DFT results

- AlGaP2 (space group P3m1): r²SCAN+D3(BJ)-ATM lowest optical-branch frequency at the BZ center (negative for an imaginary mode) 95.63 cm^-1, mean electronic dielectric constant ε∞ 8.293, zero-frequency electronic refractive index (directional average) 2.880
- MgZnAl4O8 (space group F-43m): PBEsol lowest optical-branch frequency at the BZ center (negative for an imaginary mode) 202.5 cm^-1, mean electronic dielectric constant ε∞ 3.272, zero-frequency electronic refractive index (directional average) 1.809, refractive index difference ne − no 0.000
- 2H-CuInO2 (space group P63/mmc), +3.6% shear strain between [11-20] and [0001]: PBE lowest optical-branch frequency at the BZ center (negative for an imaginary mode) 38.07 cm^-1
- wurtzite MgTe (space group #186), +1.5% biaxial strain in the (0001) plane: PBE lowest optical-branch frequency at the BZ center (negative for an imaginary mode) 40.61 cm^-1
- Au₃Ag₅Sn₈ (space group #6): MACE-MPA-0 (machine-learned potential) lowest optical-branch frequency at the BZ center (negative for an imaginary mode) 18.42 cm^-1
- InOBr (space group #59), +3% uniaxial strain along [010]: vdW-DF-cx lowest optical-branch frequency at the BZ center (negative for an imaginary mode) 48.53 cm^-1
- PbSrHfTiO6 (space group F-43m), on the lattice of BaSrHfTiO6: PBE lowest optical-branch frequency at the BZ center (negative for an imaginary mode) -110.8 cm^-1, mean electronic dielectric constant ε∞ 6.299
- SnSiGe₂ (space group #156), +1% biaxial strain in the (0001) plane: PBE lowest optical-branch frequency at the BZ center (negative for an imaginary mode) 50.88 cm^-1
- FeCo₇ (space group #25): EAM (force field) lowest optical-branch frequency at the BZ center (negative for an imaginary mode) 78.19 cm^-1
- PbSnSeTe (space group R3m): vdW-DF lowest optical-branch frequency at the BZ center (negative for an imaginary mode) 43.39 cm^-1
- MoTiS₄ (space group #65): PET-OMAD-S (machine-learned potential) lowest optical-branch frequency at the BZ center (negative for an imaginary mode) 65.33 cm^-1
- MgHgAl4O8 (space group F-43m): MACE-MPA-0 (machine-learned potential) lowest optical-branch frequency at the BZ center (negative for an imaginary mode) 114.2 cm^-1
- In5As2Sb3 (space group R3m): PET-OMat-S (machine-learned potential) lowest optical-branch frequency at the BZ center (negative for an imaginary mode) 21.28 cm^-1
- TiMoNb₂Co₈ (space group #156): SevenNet-0 (machine-learned potential) lowest optical-branch frequency at the BZ center (negative for an imaginary mode) 59.05 cm^-1
- Al2PAs (space group P3m1), +3% biaxial strain in the (0001) plane: PBE+D3(BJ) lowest optical-branch frequency at the BZ center (negative for an imaginary mode) 87.69 cm^-1
- In₂GaAsSb₂ (space group #44): PET-OMat-S (machine-learned potential) lowest optical-branch frequency at the BZ center (negative for an imaginary mode) 41.87 cm^-1
- BaAl₂ZrO₆ (space group #155): PET-OMAD-S (machine-learned potential) lowest optical-branch frequency at the BZ center (negative for an imaginary mode) -249.0 cm^-1
- Cd5Se2Te3 (space group I-4m2): PBEsol lowest optical-branch frequency at the BZ center (negative for an imaginary mode) 26.87 cm^-1
- Cs6ZnSnS6 (space group Cm): PET-MAD-S 1.6 (machine-learned potential) lowest optical-branch frequency at the BZ center (negative for an imaginary mode) 34.35 cm^-1
- hcp Pd (space group #194), +2.25% shear strain between [1-100] and [0001]: r²SCAN lowest optical-branch frequency at the BZ center (negative for an imaginary mode) 61.35 cm^-1
- BaCaSn2O6 (space group P4/mmm): PBEsol lowest optical-branch frequency at the BZ center (negative for an imaginary mode) -128.6 cm^-1
- GeSe, sheet, -1% biaxial strain in its plane: PET-OMat-S (machine-learned potential) (remark: doubtful: it relaxed to a cell whose proportions differ from the given one's by over 8%) lowest optical-branch frequency at the BZ center (negative for an imaginary mode) 69.61 cm^-1
- TiSi₃C₄ (space group #8): PET-OMAD-S (machine-learned potential) lowest optical-branch frequency at the BZ center (negative for an imaginary mode) 141.4 cm^-1
- 2H-LiNbS2 (space group P63/mmc), -3.6% uniaxial strain along [11-20]: vdW-DF lowest optical-branch frequency at the BZ center (negative for an imaginary mode) 57.61 cm^-1